Simulation summary

the reaction MoBr4* → MoBr3* + Br* on Mo(110) precovered with 10.7 CO per nm², 1.12 nm² cell by rev-vdW-DF2 (remark: this method missed its lab check on clean surfaces' barriers; any barrier to entering the layer is left out) => apparent activation energy relative to the gas-phase reactant -1.54 eV
RhCl(PF3)2* dissociation into RhCl(PF3)* and PF3* on Al-precovered Rh(211) (5.6 Al/nm²), 1.78 nm² surface supercell by optB88-vdW//rev-vdW-DF2 (remark: the same calculation in rev-vdW-DF2 missed its lab check on clean surfaces' barriers) => apparent activation energy relative to the gas-phase reactant -3.54 eV